First-principles data

r²SCAN+rVV10 gives MnNd2Te7 (space group Cmcm, No. 63) a density of 6.51 g cm⁻³, a ΔE vs. competing phases of 6 meV per atom and a total DOS at the Fermi energy of 0.16 per eV per atom.
r2SCAN gives CoTaSi (space group F-43m, No. 216) a density of 10.18 g cm⁻³, a ΔE vs. competing phases of 63 meV per atom and an atomization energy per atom of 6.40 eV/atom.
r2SCAN predicts that Fe12Tb5As7 (space group P4/mmm, No. 123) has a density of 7.73 g cm⁻³, a ΔE vs. competing phases of 25 meV per atom and a total DOS at the Fermi energy of 0.36 per eV per atom.
Experimentally, PtS2 (P-3m1) has a density of 7.66 g/cm³ (298 K). vdW-DF-cx gives platinum(IV) sulfide (PtS2) (space group P2/m, No. 10) a density of 7.11 g cm⁻³ and a ΔE vs. competing phases of 182 meV per atom.
r²SCAN+rVV10 gives tin sesquiselenide (Sn2Se3) (space group P-3m1, No. 164) a density of 6.01 g cm⁻³, a ΔE vs. competing phases of 24 meV per atom, an atomization energy per atom of 3.41 eV/atom and a total DOS at the Fermi energy of 0.32 per eV per atom.
r2SCAN gives AlBeTa (space group P6_3/mmc, No. 194) a density of 8.75 g cm⁻³, an atomization energy per atom of 5.28 eV/atom and a total DOS at the Fermi energy of 0.316 per eV per atom.
r²SCAN+rVV10 predicts that GaInSe3 (space group Cm, No. 8) has a density of 5.23 g cm⁻³, a ΔE vs. competing phases of 25 meV per atom and an atomization energy per atom of 3.43 eV/atom.
r²SCAN+U gives Cu5As3O12 (space group C2/c, No. 15) a density of 5.00 g cm⁻³ and a ΔE vs. competing phases of 14 meV per atom.
Experimentally, PbTe (Fm-3m) has a density of 8.2379 g/cm³ (single crystal, 303.2 K) and a cohesive energy of 465 kJ/mol, or 2.41 eV per atom (heats of formation). r²SCAN+rVV10 gives lead(II) telluride (PbTe) (space group P6_3/mmc, No. 194) a density of 8.09 g cm⁻³, a ΔE vs. competing phases of 14 meV per atom and an atomization energy per atom of 3.28 eV/atom.
r2SCAN predicts that Ga4K4Ge12Si7 (space group P-43n, No. 218) has a density of 4.17 g cm⁻³, a ΔE vs. competing phases of 4 meV per atom and an atomization energy per atom of 3.64 eV/atom.
Experimentally, HfO2 (monoclinic, P21/c) has a cohesive energy of 7.81 eV per atom (atomization enthalpy at 298 K, thermochemical cycle). Experimentally, HfO2 (phase not stated) has a density of 10.108 g/cm³ (X-ray diffraction). r2SCAN gives orthorhombic-I hafnium dioxide (space group Pbca, No. 61) a density of 10.55 g cm⁻³, a ΔE vs. competing phases of 15 meV per atom and an atomization energy per atom of 7.80 eV/atom.
PBEsol gives YSc4N4 (space group I4/m) a density of 4.53 g cm⁻³, a ΔE vs. competing phases of 43 meV per atom and a total DOS at the Fermi energy of 0.34 per eV per atom.
r²SCAN+U predicts that Cu3CdO4 (space group Pm-3n) has a density of 7.13 g cm⁻³ and a ΔE vs. competing phases of 58 meV per atom.
r2SCAN predicts that NbScB4 (space group Immm, No. 71) has a density of 5.30 g cm⁻³, a ΔE vs. competing phases of 16 meV per atom, an atomization energy per atom of 6.81 eV/atom and a total DOS at the Fermi energy of 0.13 per eV per atom.
r2SCAN gives MoTi2C2N (space group R-3m, No. 166) a density of 6.43 g cm⁻³, a ΔE vs. competing phases of 13 meV per atom, an atomization energy per atom of 6.89 eV/atom and a total DOS at the Fermi energy of 0.21 per eV per atom.
r2SCAN predicts that Mo6Nb8O7 (space group P4/mmm, No. 123) has a density of 8.37 g cm⁻³, a ΔE vs. competing phases of 56 meV per atom, an atomization energy per atom of 6.45 eV/atom and a total DOS at the Fermi energy of 0.33 per eV per atom.
r²SCAN+rVV10 gives Cd3CaO4 (space group Pm-3m, No. 221) a density of 7.03 g cm⁻³, a ΔE vs. competing phases of 1 meV per atom and an atomization energy per atom of 4.02 eV/atom.
r2SCAN gives Nb2Cu (space group P4/nmm) a density of 8.59 g cm⁻³, an atomization energy per atom of 5.52 eV/atom and a total DOS at the Fermi energy of 0.699 per eV per atom.
r2SCAN predicts that Pd7Ru9As48 (space group R-3, No. 148) has a density of 6.98 g cm⁻³, a ΔE vs. competing phases of 6 meV per atom, an atomization energy per atom of 3.80 eV/atom and a total DOS at the Fermi energy of 0.19 per eV per atom.
r2SCAN predicts that PdNiCa2O6 (space group C2/m, No. 12) has a density of 5.36 g cm⁻³, a ΔE vs. competing phases of 57 meV per atom and an atomization energy per atom of 4.75 eV/atom.
r2SCAN predicts that Ga2RuCo (space group Fm-3m, No. 225) has a density of 9.80 g cm⁻³, a ΔE vs. competing phases of 61 meV per atom, an atomization energy per atom of 4.44 eV/atom and a total DOS at the Fermi energy of 0.26 per eV per atom.
r2SCAN predicts that Nb3Cu (space group P4/nmm) has a density of 8.58 g cm⁻³, a ΔE vs. competing phases of 33 meV per atom, an atomization energy per atom of 5.77 eV/atom and a total DOS at the Fermi energy of 0.83 per eV per atom.
r²SCAN+rVV10 predicts that Nb2SiTe4 (space group P2_1/c, No. 14) has a density of 6.62 g cm⁻³, a ΔE vs. competing phases of -28 meV per atom and an atomization energy per atom of 4.59 eV/atom.
r²SCAN+U predicts that Nb6V4O11 (space group P-3m1) has a density of 6.54 g cm⁻³, a ΔE vs. competing phases of 53 meV per atom and a total DOS at the Fermi energy of 0.05 per eV per atom.
optB86b-vdW gives PbBi(OH)Te2·2H2O (space group Cm, No. 8) a density of 5.60 g cm⁻³ and a ΔE vs. competing phases of 50 meV per atom.
r2SCAN predicts that MgRuSn4 (space group I4/mcm) has a density of 7.68 g cm⁻³, a ΔE vs. competing phases of -18 meV per atom, an atomization energy per atom of 3.68 eV/atom and a total DOS at the Fermi energy of 0.22 per eV per atom.
r2SCAN gives SnGe2O6 (space group P4_2/mnm, No. 136) a density of 6.51 g cm⁻³, a ΔE vs. competing phases of 36 meV per atom and an atomization energy per atom of 4.92 eV/atom.
r2SCAN gives AgYGeTe3 (space group R3m, No. 160) a density of 5.85 g cm⁻³, a ΔE vs. competing phases of 52 meV per atom and an atomization energy per atom of 3.65 eV/atom.
r2SCAN gives PaTa2B3O12 (space group I41/amd) a density of 7.87 g cm⁻³, a ΔE vs. competing phases of 71 meV per atom and an atomization energy per atom of 7.15 eV/atom.
r²SCAN+rVV10 predicts that AlIn2Sb3 (space group I-4m2, No. 119) has a density of 5.26 g cm⁻³, a ΔE vs. competing phases of 8 meV per atom and an atomization energy per atom of 3.11 eV/atom.
r2SCAN gives Be2Ge3O8 (space group Pmn2_1, No. 31) a density of 5.28 g cm⁻³, a ΔE vs. competing phases of 27 meV per atom and an atomization energy per atom of 5.38 eV/atom.
r2SCAN gives Zr5Sb3 (space group P6_3/mcm, No. 193) a density of 7.55 g cm⁻³, a ΔE vs. competing phases of 21 meV per atom, an atomization energy per atom of 5.28 eV/atom and a total DOS at the Fermi energy of 0.69 per eV per atom.